Calculated properties

We ran GW (G₀W₀@r2SCAN) on calcite-type cadmium(II) carbonate and found that its calculated band gap is 5.65 eV.